First-principles data

ZrCdCu (space group P-6m2) by r²SCAN => ρab (phonon-limited, 300 K) 113.3 μΩ·cm, total EPC strength λ 0.749, mean free path of electrons at 300 K 2.903 nm